{"formula": "perovskite RbMnF3", "sg": "Pm-3m", "case": "-4.5% biaxial strain in the (001) plane, other dimensions held", "xc": "BLYP+U", "total magnetic moment per atom [μB per atom]": 0.0}
{"formula": "Fe3Co2Ni", "sg": "P-3m1", "xc": "DFT-PBE", "total magnetic moment per atom [μB per atom]": 2.0}
{"formula": "CoPdNi", "sg": "P3m1", "xc": "DFT (r2SCAN)", "total magnetic moment per atom [μB per atom]": 1.0}
{"formula": "CaTi2Sn2", "sg": "P4/nmm", "xc": "SCAN", "remark": "doubtful", "total magnetic moment per atom [μB per atom]": 0.8}
{"formula": "Pb2FeNbO6", "sg": "P4/mmm", "xc": "LDA (VWN)", "total magnetic moment per atom [μB per atom]": 0.4}
{"formula": "Mn2AlSb", "sg": "P21", "xc": "DFT-PBEsol", "total magnetic moment per atom [μB per atom]": 1.1}
{"formula": "CoCu", "sg": "P-6m2", "case": "uniaxial strain ∥ [11-20]: +2%, transverse dimensions constant", "xc": "WC", "total magnetic moment per atom [μB per atom]": 0.8}
{"formula": "MnFe3", "sg": "P4/mmm", "case": "-1% equibiaxial strain in (110)", "xc": "rSCAN", "total magnetic moment per atom [μB per atom]": 2.7}